Q: What does r2SCAN with HSE06 band edges give for a native Cl interstitial in Sm(SeO₃)Cl (Pnma) (remark: further charges may be stable; 4f levels left out)?
A: The transition level (−/+) above E_v is 1.65 eV and the transition level (−/+) below E_c is 4.39 eV.

Q: What does DD-RSH-CAM give for a Pm-for-Ag substitution in AgZnAlF₆ (P3̄1c) (remark: further charges may be stable; 4f levels left out)?
A: The double donor level (+/2+) above E_v is 7.35 eV and the double donor level (+/2+) below E_c is 1.33 eV.

Task: estimate the r2SCAN+rVV10 with HSE06 band edges result for a Mg-for-Ga substitution in AgGaSiSe₄ (I4̄).
Answer: acceptor level (−/0) above E_v 0.14 eV and acceptor level (−/0) below E_c 2.50 eV

Q: What does r2SCAN with HSE06 band edges give for a Li-for-Mg substitution in magnesium disulfate (P1̄) (crystallographic site 1a located at 0, 0, 0) (remark: further charges may be stable)?
A: The acceptor level (−/0) above E_v is 2.09 eV and the acceptor level (−/0) below E_c is 5.77 eV.